DFT results

With rev-vdW-DF2, we obtain for an ordered monolayer of the alkyne C6H10 (R-C≡CH → RCC* + ½ H2, R = butyl) on (111) face of bare platinum (areal density 3.75 nm⁻², 1-molecule supercell) (remark: this kind of calculation missed its lab check; such changes were mostly too negative) a work function shift relative to the uncoated surface of -2.33 eV.

Calculations on C trapped at a vacancy of Si in TaSi2 [P6222] (C next to 5 Si and 5 Ta) with r²SCAN yield a smallest ħω of the three localized C modes in a rigid host lattice of 17 meV, an energy quantum of the second-highest of the three localised carbon vibrations with the host held fixed of 24 meV and a highest vibrational mode energy ħω of C (host atoms fixed) of 39 meV.

Calculations on the MoF$_5$ + SiH$_2$Cl$_2$ → MoHF$_4$ + SiHCl$_2$F TS (ligand exchange, gas phase) (on the doublet surface) with ωB97X-V yield a d(Si–F) of the forming bond of 1.84 Å and a Mayer bond order of the forming Si-F bond of 0.58.

Calculations on B on N's site next to Mg on B's site in h-BN [P63/mmc] (at the measured lattice, charge 0, spin 1/2, about C1 symmetry, nucleus: N with 3 B at 1.41 to 1.46 Å, 2.67 Å from the atom with the most spin) with HSE yield a principal component of A(¹⁴N) with the smallest absolute value of -0.47 MHz, an intermediate-magnitude principal value of the ¹⁴N hyperfine tensor of -1.00 MHz, an A(¹⁴N) principal value (largest in magnitude) of 4.14 MHz and a core-polarization correction to the ¹⁴N Fermi-contact hyperfine coupling of -1.61 MHz.

Calculations on Ba on Hf's site next to interstitial H in monoclinic HfO2 [P21/c] (net spin 1 μB at charge -2 and 0 μB at charge -3) with DD-r2SCAN (remark: one charge is never the lowest (negative U)) yield an E(-3/-2) - E$_{VBM}$ of 2.96 eV and an E$_{CBM}$ - E(-3/-2) of 3.62 eV.

Calculations on the reactant complex of the gas-phase oxidative addition Ru(CH2CHCH2)2 + CH3CH2I → Ru(CH2CHCH2)2(C2H5)I (singlet) with r2SCAN-D4//ωB97X-D3(BJ) (remark: not checked against measurements) yield a H$_{rel}$ (298 K, separated reactants as zero) of -79.9 kJ mol⁻¹.

Calculations on a Zn atom (bonded to 4 O; 3.92 Å from the defect) at an O vacancy holding two H (charge 0; as two H on metals; the missing O was bonded to 2 In, 1 Ga and 1 Zn; nearest metals Zn at 2.1 Å, Ga at 2.1 Å, In at 2.2 Å, In at 2.3 Å and In at 3.4 Å) in a-In–Ga–Zn–O with cation ratio In:Ga:Zn = 5:1:3 with r²SCAN (remark: not checked against measurements; a learned potential made the glass; with the core hole its sign may differ) yield a Zn 1s BE shift (initial state only) vs. mean Zn BE of the defect-free film of -0.32 eV and an initial-state Zn 1s core-level binding energy shift relative to the same atom in the defect-free structure of -0.07 eV.

With rev-vdW-DF2, we obtain for an ordered monolayer of the thiol C11H22S (R-SH → RS* + ½ H2, R = undec-10-enyl) on (111) face of bare aluminum (areal density 4.15 nm⁻², 2-molecule supercell) (remark: not checked against measurements) a work function of the surface without the monolayer of 4.23 eV.

With harmonic transition-state theory on optB88-vdW//rev-vdW-DF2, we obtain for SiH$_3$Cl* dissociation to SiH$_2$Cl* and H* on the Ni/Si-terminated NiSi(111) surface at a preadsorbed Cl coverage of 6.9 nm⁻² (cell cross-section 1.16 nm^2) (remark: the same calculation in rev-vdW-DF2 missed its lab check on clean surfaces' barriers) a log10 k$_{fwd}$ (s⁻¹) at 200 °C of 3.9, a log10 k$_{fwd}$ (s⁻¹) at 300 °C of 5.2 and a log10 k$_{fwd}$ (s⁻¹) at 400 °C of 6.1.

Calculations on a vacuum-separated ZrO$_2$ (-111) slab containing 6 cation layers and constructed from the monoclinic structure (space group P21/c) (with 2 H2O taken up on each face, doped with 1 Ge for Zr per 44 Å² cell, dopants in the outermost cation layer) with r2SCAN on r2SCAN+rVV10 geometries (remark: the same calculation in r2SCAN+rVV10 missed its lab check) yield a Ge segregation energy relative to the film center, negative when favorable of -0.651 eV per Ge.

With ωB97M-V//PBE0-D3(BJ), we obtain for the gas-phase reaction W(CO)5(NH3) → W(CO)4(NH3) + CO (remark: this method missed its lab check) a free energy change ΔG for the reaction at 700 K, 1 bar of 50 kJ mol⁻¹.

With HISS, we obtain for $\mathrm{Li_{Ga}}$–$\mathrm{Be_{i}}$ in gallium mononitride (total magnetization (μB): 1 for q = +1, 0 for q = 0) (remark: it has rearranged away from the named sites; the same atoms are lower as another defect; this method missed its lab check) an E(0/+1) - E$_{VBM}$ of 0.61 eV and an E$_{CBM}$ - E(0/+1) of 3.45 eV.

With HSE, we obtain for interstitial oxygen close to the interface of m-ZrO$_2$(001) with amorphous SiO$_2$ (2.4 Å into the monoclinic ZrO2 from interface 1, bonded to 1 O at charge +2, bonded to 1 Si + 1 Zr at charge -2) (remark: one site in one model; a metastable level; the defect moves or rebonds away from this site; this method missed its lab check; includes rebonding) an optical charge-transition level (-1 → 0) above E$_V$ of m-ZrO$_2$ of 0.18 eV, a Franck-Condon shift in the final state of the -1 → 0 charge transition of 2.31 eV and a 1D configuration coordinate offset ΔQ, charge states 0/-1 of 7.6 amu^½ Å.

With RPBE, we obtain for diffusion of the interstitial C along the Σ11 (113)[1-10] symmetric tilt grain boundary in L12 Al3Sc (remark: not checked against measurements) a segregation energy relative to the same defect in bulk Al$_3$Sc (negative = favourable) of -0.37 eV.

With ωB97X-D3(BJ), we obtain for an intermediate of the gas-phase ligand exchange HfF$_4$ + Al(N(CH$_3$)$_2$)3 → Hf(N(CH$_3$)$_2$)F$_3$ + Al(N(CH$_3$)$_2$)2F (singlet state, old and new bonds both present) a scissile Hf–F bond distance of 2.24 Å, a Mayer bond order (MBO) of the Hf–F bond cleaved during the reaction of 0.33, a scissile Al–N bond distance of 1.88 Å, a Mayer bond order (MBO) of the Al–N bond cleaved during the reaction of 0.75, a d(Hf–N) for the bond formed by the reaction of 2.36 Å and a MBO of the Hf–N bond that forms in the reaction of 0.45.

Calculations on the point defect $\mathrm{Ag_{Ga}}$ in gallium monoarsenide (total magnetization (μB): 2 for q = 0, 1 for q = -1) with HSE (remark: from an extrapolated curve; such barriers missed their lab check, and real ones can be far lower) yield a classical electron capture barrier at charge 0 from the configuration coordinate diagram of 1.99 eV and a hole capture barrier E$_b$ (classical, CCD, initial charge state q = -1) of 0.17 eV.